According to GGA-PBEsol, a film with its surfaces parallel to the (001) planes of Hf₂CoNi₆ intermetallic (thickness: approx. 12 Å, indexing: ordered cell, substitution: Pd for outermost Ni) has a mean density of states in a window of roughly ±0.2 eV centred on E_F of 0.966 states/eV per atom, a spin polarization near the Fermi level of -22.47 % and a maximum site-projected spin moment of 0.721 μB.